Computed values

HSE06+D3(BJ) run on Ga4Se3S [C2/m], two-dimensional structure, 2-layer-thick film finished: electron effective mass m* = 0.28 m₀
hybrid DFT (HSE06) run on intermetallic AgAl [Fd-3m], (001) surface, film 6.0 angstroms in thickness finished: work function Φ = 4.32 eV
DFT (r2SCAN) run on CuBC4N4 [P-43m], Re substituting for Cu, 1 in 4 finished: net spin magnetisation per cell = 2 Bohr magnetons
r2SCAN+D3(BJ)-ATM run on intermetallic Ag4Al5 [P-1], point defect Li_Ag (site 1 of 2), site fraction 1/16 finished: density of states N(E) averaged over approximately E_F ± 0.4 eV = 0.316 states/eV per atom
hybrid DFT (HSE06) run on Ga2AlP3 [Cc], (010) surface, 17.3 Å film finished: E_surf = 0.96 J/m2
hybrid DFT (HSE06) run on intermetallic SrMg2Rh2 [I4/mmm], point defect Al_Mg, site fraction 1/10 finished: substitution energy = -1.37 eV
DFT (r2SCAN) run on δ-hafnium nitride, point defect Mg_Hf, site fraction 1/27 finished: lattice parameter along the a axis = 4.520 Å, mean distance between the dopant and its 6 nearest neighbours = 2.233 Å, volume change per atom = -0.346 %
vdW-DF2 run on zinc aluminum sulfide ZnAl5S8 [I-4m2], neutral point defect V_Al (4-fold site), pure-element reservoirs, 28-atom supercell (remark: doubtful: it includes the strain energy of another functional's geometry) finished: defect formation enthalpy ΔH_f = 0.15 eV
DFT (LDA) run on L12 TiPd3, point defect Co_Pd, site fraction 1/24 (remark: doubtful) finished: density of states N(E) averaged over approximately E_F ± 0.4 eV = 0.372 states/eV per atom
hybrid DFT (HSE06) run on CsH2SI [P21/m] finished: calculated largest spacing between adjacent energy levels near the Fermi level = 4.725 eV, calculated highest occupied to lowest unoccupied eigenvalue gap = 4.725 eV
PET-OMat-S (machine-learned potential) run on intermetallic Ca3In3Sn2 [Cmcm], (001) surface, film 16.3 angstroms in thickness finished: E_surf = 0.49 J/m2
v2-sregTM run on Ca2Pd6Sb3 [P-62m], (10-10) surface, 19.7 Å film (remark: doubtful) finished: density of states N(E) averaged over approximately E_F ± 0.2 eV = 0.377 states/eV per atom